{"formula": "a shorted capacitor of polar (Pca21) HfO2 (001) between Rh(110) electrodes", "case": "8 cation planes thick, fcc Rh strained to fit the film, abrupt single-domain model, polarization counted from cubic fluorite, polarized from bottom to top, with one O moved from the film's outermost layer into the electrode at the top interface, one per 79 Å², neutral cell", "xc": "r²SCAN+rVV10", "remark": "not checked against measurements", "post-relaxation distance from the vacant lattice site to the closest Rh [Å]": 2.41, "post-relaxation distance from the vacant lattice site to the closest O [Å]": 1.95, "post-relaxation distance from the vacant lattice site to the closest Hf [Å]": 1.70, "nearest Rh distance from the moved O, relaxed geometry [Å]": 1.94}